Simulation summary

LDA+U gives a Ga atom occupying a vanadium lattice site (site 4 of 4) in vanadium oxydifluoride in P1, triclinic (site fraction 1/12) (remark: doubtful: the cells may differ in a second way, such as a distortion that only some of them made, so their differences needn't come from the stated change) a calculated widest DOS gap near the Fermi level EF of 1.002 eV and a calculated HOMO-LUMO energy gap ΔEHL of 1.002 eV.
r2SCAN meta-GGA gives a (100)-oriented surface of Fe3Ni7 in C2/m, monoclinic (film thickness 12.4 Å) a calculated band gap of 0.00 eV.
SCAN+rVV10 predicts that VCr3Pt12 in Im-3m, cubic (remark: doubtful: it includes the strain energy of another functional's geometry) has an E_f of -0.48 eV atom⁻¹.
AM05 predicts that a Te atom occupying a Sb lattice site in SrCu2SnSb2 in P-3m1, trigonal (site fraction 1/8) has a mean density of states in a window of roughly ±0.4 eV centred on EF of 0.221 states/eV per atom.